Calculated properties

[r2SCAN+rVV10] β-Si3N4(0001) (NH2: 6.0 nm⁻², NH: 6.0 nm⁻²), etch step (*N)SnF3 + HF(g) → *NH + SnF4(g) (HF breaking the last Sn-N back bond; once the site has reacted with 2 HF; Sn in place of the reacting Si atom; the site also has a dative bond to *NH; the site also has a dative bond to *NH2), lateral cell size: 1.50 nm² (remark: this method missed its lab check on barriers): ΔE‡ relative to the adsorbed reactants = 1.27 eV
[RPBE//r2SCAN+rVV10] adsorbate-free AlAs(110), reaction Te (adatom) + As (top layer) → Te (top layer) + As (adatom) (an adatom's exchange into the top layer), 1.36 nm² simulation cell (remark: not checked against measurements): forward activation energy = 0.80 eV, reverse activation energy = 0.65 eV
[rev-vdW-DF2//r2SCAN+rVV10] H/Si0.5Ge0.5(100)-(2×1) at a coverage of one H on each dimer atom, etch step (*GeH)(*Si)2Si(OH) + H2O(g) → (*Si)2Si(OH)2 + *GeH2 (H2O breaking the Si-Ge dimer bond), reactant geometry at Si: r(Si–O) = 1.66, r(Si–Si) = 2.35 and 2.36, r(Si–Ge) = 2.47 Å, scissile bond 2.47 Å, A_cell = 1.22 nm² (remark: r2SCAN+rVV10 missed its lab check on barriers; one random arrangement of the alloy): ΔE‡ relative to the adsorbed reactants = 1.12 eV
[HSE06-D3(BJ)//r2SCAN+rVV10] CdF2(111) facet, ligand transfer F* + SiHCl(CH3)2 → Cl* + SiHF(CH3)2, which hands Cl to a top Cd atom (originally bonded to 7 F), in-plane supercell area: 1.50 nm2 (remark: r2SCAN+rVV10 missed its lab check on barriers): intrinsic barrier from the adsorbed state = 0.22 eV, relative energy of the transition state, with the separated reactants as zero = -0.33 eV, Ea,rev (from the adsorbed products) = 1.30 eV
[HSE06-D3(BJ)//r2SCAN+rVV10 with a ωB97M-V cluster correction] H-covered 4H-SiC(11-20), reaction SiH4(g) + H* → SiH3* + H2(g) (exchange with a surface group; the molecule's Si atom gives one of its own H atoms to the leaving group, and takes the surface's) at a surface Si atom, 1.07 nm² cell (remark: not checked against measurements; the saddle covers only part of the step): barrier height ΔE‡ referenced to the adsorbed reactant state = 2.52 eV, energy of the activated complex with the isolated reactants taken as zero = 2.27 eV, Ea,rev (from adsorbed products) = 2.09 eV, overall ΔE‡ including the desorption step (greatest rise from any state to any that follows it) = 2.52 eV
[RPBE//r2SCAN+rVV10] unpassivated Al(111) surface, reaction C5H5* → C5H4* + H* (ligand's decomposition on a metal; following CpH → C5H5* + H), 1.10 nm² simulation cell (remark: a lower path may exist): forward activation energy = 2.09 eV, reverse activation energy = 1.11 eV
[RPBE//r2SCAN+rVV10] α-cristobalite SiO2(101) terminated by 4.9 non-geminal single silanol groups per nm², reaction O-Hf(MeCp)2(OMe)* + O3 → O-Hf(MeCp)(OMe)(MeCpO3)* (oxidant's insertion; following O-H* + Hf(MeCp)2Me(OMe) → O-Hf(MeCp)2(OMe)* + CH4; the grafted Hf is bonded to one O of the surface), 1.63 nm² simulation cell (remark: not checked against measurements; one determinant describes ozone poorly): E_act, greatest rise from an energy minimum to a first-order saddle point = 0.24 eV, ΔE‡ measured from the infinitely separated reactants = 0.02 eV, activation energy of the reverse step, largest rise from a minimum to a saddle = 0.36 eV
[HSE06-D3(BJ)//r2SCAN+rVV10] bare (110)-oriented rutile GeO2 surface, etch step CHF3(g) → CHF2 (on 1 O) + F (on 1 Ge) (CHF3 breaking its C-F bond), lateral cell size: 1.07 nm² (remark: not checked against measurements; a lower path may exist; sensitive to the slab's thickness): ΔE‡ relative to the adsorbed reactants = 1.32 eV, transition-state energy minus the sum of the isolated reactant energies = 0.82 eV, reverse activation energy = 2.35 eV, overall energy barrier (largest rise from any state to a later one) = 1.32 eV
[RPBE//r2SCAN+rVV10] Si(100)-(2×1), with one H on each dimer atom, reaction Si-H* + Ni(iPr-amd)2 → Si-Ni(iPr-amd)* + HiPr-amd (ligand exchange on a hydrogen-ended surface; iPr-amd = N,N'-diisopropylacetamidinato), 1.18 nm² cell (remark: not checked against measurements; a lower path may exist; a spin crossing wasn't calculated; crowded by its periodic images): forward reaction barrier from the adsorbed state = 1.93 eV, ΔE‡ measured from the infinitely separated reactants = 2.70 eV, activation energy of the reverse reaction starting from the adsorbed products = 1.12 eV
[RPBE//r2SCAN+rVV10] bare Ge(001)-2×1 surface, reaction GeH3SiH3(g) → GeH2SiH3* + H* (dissociative adsorption) at neighbouring atoms of two dimers in one row (bare Ge and bare Ge), 2.56 nm² simulation cell (remark: r2SCAN+rVV10 missed its lab check on barriers): forward reaction barrier from the adsorbed state = 0.53 eV, ΔE‡ measured from the infinitely separated reactants = 0.72 eV, reverse activation energy = 1.39 eV, overall energy barrier (largest rise from any state to a later one) = 0.72 eV
[ωB97M-V//r2SCAN+rVV10] adsorbate-free GaAs(110), reaction PH3(g) → PH2* + H* (dissociative adsorption; PH2 goes to the Ga atom and H to the Bi atom) at two bonded surface atoms (bare Ga and bare Bi), 1.35 nm² simulation cell (remark: r2SCAN+rVV10 missed its lab check on barriers; a higher saddle may lie on the way): forward reaction barrier from the adsorbed state = 1.90 eV, ΔE‡ measured from the infinitely separated reactants = 1.13 eV, reverse activation energy = 0.99 eV
[PBE0-D3(BJ) on r2SCAN+rVV10 geometries] non-crystalline Hf2Si2O5N2, reaction Si-N + HCl → Si-Cl + H-N of one molecule with one Si-N bond, attack on Si bonded to 3 O and 1 N, at one 1.7 Å bond chosen for a low-energy TS, the leaving N linked to 2 Si and 2 Hf with angles of 88°, 121° and 142° to that bond (remark: barely checked against measurements; a learned potential made the glass; probably about 0.2 eV too low, to judge by coupled cluster on molecules; the search is unsure in glasses with a metal; the highest of 2 saddles; includes the molecule's move from another atom, where it may react more easily; the attacked bond doesn't fully break): reaction barrier measured from the molecule's most stable state beside the bond = 0.53 eV
[r2SCAN+rVV10] bare GaAs(110), etch step *AsH2 + *AsH → *As + AsH3(g) (AsH3 forming from AsH2 and a neighbouring AsH; once the site has reacted with 3 HF), 1.35 nm² cell (remark: not checked against measurements; a higher saddle may lie on the way; the initial surface may have a lower form; the reference surface relaxed to a lower form; the saddle covers only a later part of the step): reaction barrier height = 1.66 eV
[rev-vdW-DF2//r2SCAN+rVV10] bare Pt(111), reaction Br* + H* → HBr (ligand's removal by adsorbed hydrogen; following HBr → Br* + H*), 1.07 nm² cell (remark: not checked against measurements; its electronic state is in doubt; the products lie above the transition state; the saddle covers only part of the step; the saddle may be that of another motion): forward activation energy = 0.15 eV, Ea,overall incl. desorption (largest energy increase from any state to a later one) = 1.43 eV
[RPBE//r2SCAN+rVV10] amorphous Si2N2O surface with 1.7 NH2/nm², 3.4 OH/nm² and 3.4 NH/nm², etch step (*NH)2(*O)Si(OH) + H2O(g) + H2O(g) → (*NH)(*O)Si(OH)2 + *NH2 + H2O(g) (H2O breaking the Si-N back bond, with a second H2O as the proton's relay), attack on the 1.73 Å bond of the Si with pre-reaction bonds to O (1.62, 1.66 Å) and N (1.70, 1.73 Å), in a cell of 1.18 nm² (remark: r2SCAN+rVV10 missed its lab check on barriers; its edge-sharing tetrahedra may be unusually reactive; one patch of a glass that a learned potential made; one site of one small amorphous model; the surface is metastable, as it has a lower form): ΔE‡ relative to the adsorbed reactants = 1.78 eV, transition-state energy minus the sum of the isolated reactant energies = 1.13 eV, reverse barrier height measured from the adsorbed product state = 1.45 eV
[RPBE//r2SCAN+rVV10] uncovered In0.5Ga0.5As (110) crystal face, etch step *In + *AsH2 + HF(g) → *In-F + AsH3(g) (HF turning AsH2 into AsH3, with its F going to In; once the site has reacted with 2 HF), lateral cell size: 1.46 nm² (remark: not checked against measurements; a higher saddle may lie on the way; the alloy is an ordered stand-in; the barrier may be largely the molecule's release from another site; the saddle covers only a later part of the step): ΔE‡ relative to the adsorbed reactants = 0.41 eV, transition-state energy minus the sum of the isolated reactant energies = 0.35 eV, effective activation energy Ea,eff (largest rise from any state to any subsequent state, desorption included) = 0.41 eV
[HSE06-D3(BJ)//r2SCAN+rVV10] non-crystalline AlOF, ligand transfer F* + CCl4 → Cl* + CFCl3, which hands Cl to a top Al atom (originally bonded to 4 F and 2 O), in-plane supercell area: 1.39 nm2 (remark: r2SCAN+rVV10 missed its lab check on barriers; a higher saddle may lie on the way; one site of one small amorphous model; the starting site has a lower form): intrinsic barrier from the adsorbed state = 1.36 eV, relative energy of the transition state, with the separated reactants as zero = 0.79 eV, Ea,rev (from the adsorbed products) = 0.15 eV
[rev-vdW-DF2//r2SCAN+rVV10] clean GaN(0001)-(2×2) surface with Ga adatoms, reaction AsH3(g) → AsH2* + H* (dissociative adsorption; AsH2 goes to the Ga rest atom and H to the Ga adatom) at an adatom and the nearest rest atom (bare Ga and bare Ga), 1.05 nm² simulation cell (remark: r2SCAN+rVV10 missed its lab check on barriers): forward reaction barrier from the adsorbed state = 0.52 eV, ΔE‡ measured from the infinitely separated reactants = -0.34 eV, reverse activation energy = 1.26 eV
[rev-vdW-DF2//r2SCAN+rVV10] amorphous HfOF2, ligand transfer F* + SiCl2(CH3)2 → Cl* + SiFCl(CH3)2, which hands Cl to a top Hf atom (originally bonded to 6 F), 1.39 nm² cell (remark: r2SCAN+rVV10 missed its lab check on barriers; one site of one small amorphous model; the barrier may be largely the molecule's release from another site): intrinsic barrier from the adsorbed state = 0.94 eV, relative energy of the transition state, with the separated reactants as zero = 0.24 eV, Ea,rev (from the adsorbed products) = 0.78 eV
[HSE06-D3(BJ)//r2SCAN+rVV10] SrO termination of the clean tetragonal SrTiO3(001) surface, etch step CF4(g) → CF3 (on 1 O and 1 Sr) + F (on 4 Sr and 1 Ti), with the surface's Ti-O, Sr-O and Sr-O parted (CF4 breaking its C-F bond), in-plane supercell area: 1.21 nm2 (remark: not checked against measurements): intrinsic barrier from the adsorbed state = 1.80 eV, relative energy of the transition state, with the separated reactants as zero = 1.53 eV, reverse activation energy = 4.77 eV, overall barrier (largest rise from any state to a later one) = 1.80 eV
[rev-vdW-DF2//r2SCAN+rVV10] unpassivated Ta(110) surface, reaction Co(C5H5)(CO)* → Co(C5H5)* + CO* (further dissociation; following CoCp(CO)2 → Co(C5H5)(CO)* + CO*; the grafted Co is bonded to four Ta of the surface), 1.23 nm² simulation cell (remark: not checked against measurements; a structure isn't fully relaxed; its electronic state is in doubt; the saddle may be that of another motion): forward activation energy = 0.91 eV, reverse activation energy = 0.99 eV
[ωB97M-V//r2SCAN+rVV10] otherwise H-terminated diamond (110) surface, reaction NH3(g) → NH2* + H* (dissociative adsorption) at two bonded surface atoms (bare C and bare C), 1.07 nm² simulation cell (remark: r2SCAN+rVV10 missed its lab check on barriers): forward reaction barrier from the adsorbed state = 1.05 eV, ΔE‡ measured from the infinitely separated reactants = 0.80 eV, reverse activation energy = 3.12 eV
[RPBE//r2SCAN+rVV10] hydroxylated hexagonal La2O3(0001) (10.0 OH nm⁻²), reaction O-H* + LaCp3 → O-La(C5H5)2* + CpH (first ligand exchange), 1.20 nm² simulation cell (remark: r2SCAN+rVV10 missed its lab check on barriers; a barrierless path may exist; a higher saddle may lie on the way): forward reaction barrier from the adsorbed state = 0.82 eV, ΔE‡ measured from the infinitely separated reactants = 0.89 eV, activation energy of the reverse reaction starting from the adsorbed products = 0.40 eV, Ea,overall incl. desorption (largest energy increase from any state to a later one) = 0.89 eV
[ωB97M-V//r2SCAN+rVV10] clean w-ZnO(10-10), ligand transfer O* + GeF4 → O-GeF3* + F*, which hands F to a top Zn atom (originally bonded to 3 O), in-plane supercell area: 1.34 nm2 (remark: not checked against measurements; a higher saddle may lie on the way; the saddle covers only a later part of the step): intrinsic barrier from the adsorbed state = 0.73 eV, relative energy of the transition state, with the separated reactants as zero = -1.87 eV